a 3-atom Sb cluster on Ru(0001), with a full layer of H in fcc hollows, unreacted with the surface | r2SCAN+rVV10 (remark: this method missed its lab check) | energy of the heaped or upright form less the flat-lying form: 1.98 eV
Fe_2 cluster on α-cristobalite SiO2(101) functionalized with F at 4.9 per nm², non-reacted adsorption configuration | r2SCAN+rVV10 (remark: this method missed its lab check; the two forms lie at unlike depths, so it's no preference of shape; rests on an intact structure that is metastable against reacting with the surface; the heaped form may be barely stable, or a saddle; the flat form isn't level) | energy of the heaped or upright form less the flat-lying form: 0.63 eV
Bi6 cluster on freestanding monolayer MoS2 with one in 16 top S atoms missing, non-reacted adsorption configuration | r2SCAN+rVV10 (remark: this method missed its lab check; only one of the forms has an atom in the vacancy; the flat form isn't level) | energy of the heaped or upright form less the flat-lying form: -3.27 eV
a 6-atom Ag cluster on bare RuO2(110), unreacted with the surface | PBEsol (remark: the same calculation in r2SCAN+rVV10 missed its lab check; the slab's magnetism may be an artefact) | energy of the heaped or upright form less the flat-lying form: 0.07 eV
Mo_5 supported on β-Si3N4 (10-10) with 4.5 NH2 per nm² and 4.5 NH per nm², non-reacted adsorption configuration | rev-vdW-DF2 (remark: the same calculation in r2SCAN+rVV10 missed its lab check; the flat form isn't level) | energy of the heaped or upright form less the flat-lying form: -1.78 eV
monolayer MoTe2 with an adsorbed Ta_6 cluster, non-reacted adsorption configuration | HSE06+D3(BJ)//r2SCAN+rVV10 (remark: the same calculation in r2SCAN+rVV10 missed its lab check; the program warned about an electronic state; the flat form isn't level) | energy of the heaped or upright form less the flat-lying form: -2.91 eV
a 6-atom Sb cluster on TiN(111), with a full layer of F in the places of the next N, unreacted with the surface | PBEsol (remark: the same calculation in r2SCAN+rVV10 missed its lab check; an idealized termination) | energy of the heaped or upright form less the flat-lying form: -1.79 eV
a 5-atom Co cluster on θ-TaN(0001), with a full layer of NH in the places of the next N, unreacted with the surface | r2SCAN+rVV10 (remark: this method missed its lab check; rests on an intact structure that is metastable against reacting with the surface; the program warned about an electronic state; the slab's magnetism may be an artefact; an idealized termination) | energy of the heaped or upright form less the flat-lying form: -1.05 eV